Simulation summary

Ga3Al4N7 (C2/m, no. 12), substitutional Ge impurity at the Al site (Ge_Al) (site 2 of 2), 1 in every 16 substituted by DFT-HSE06 (remark: doubtful: it includes the strain energy of another functional's geometry) → substitution energy E_sub 5.54 eV
Ti8Co6PdPt (P2/m) by EAM (force field) → V/N 14.8 Å^3/atom
Al2MoW4 (R-3m, no. 166) by DFT-PBEsol → V/N 15.4 Å^3/atom
In5GaP4Sb2 (P3m1), neutral In vacancy (site 5 of 5), 36-atom cell by DFT-r2SCAN (remark: doubtful) → net spin magnetization integrated over the cell 0.333 μB, maximum local spin moment 0.119 μB